| crystal | method | remark | energy of the septet relative to the singlet [kJ/mol] |
|---|---|---|---|
| gaseous [CoI2]2 | r²SCAN-D4//PBE0-D3(BJ) | a ground state's spin is unsure | 6.2 |